Computed values

According to r²SCAN and r²SCAN+rVV10, AgAlP$_{2}$S$_{6}$ (space group C2) has a static permittivity of 9.9.
According to DFT (r2SCAN), Na$_{3}$In(PO$_{4}$)$_{2}$ (space group C2/m) has a static permittivity of 12.3.
According to DFT (r2SCAN), AgMg$_{2}$F$_{5}$ (space group Cmcm) has a static permittivity of 5.9.
At the r²SCAN and r²SCAN+rVV10 level, Tl$_{3}$NbS$_{4}$ (space group I-43m) shows a static permittivity of 17.7.
According to DFT (r2SCAN), KLaP$_{2}$S$_{6}$ (space group P2$_{1}$/c) has a static permittivity of 8.9.
At the DFT (r2SCAN) level, TaTeO$_{5}$ (space group P1) shows a static permittivity of 31.2.
At the DFT (r2SCAN) level, Na2Ca3Si3O10 (space group C2/c) shows a static permittivity of 6.8.
According to r²SCAN+U+rVV10 and HSE06, MnS2O6F2 (space group P-3) has a static permittivity of 4.3.
At the DFT (r2SCAN) level, Ag2CuAsO4 (space group P1) shows a static permittivity of 11.5.
At the DFT (r2SCAN) level, Ba$_{3}$Ga$_{2}$N$_{4}$ (space group Pnna) shows a static permittivity of 27.9.
At the r²SCAN+U and HSE06 level, Ca$_{2}$MoO$_{4}$ (space group Pbca) shows a static permittivity of 15.4.
According to DFT (r2SCAN), CaZr(AsO$_{4}$)$_{2}$ (space group I-4m2) has a static permittivity of 11.5.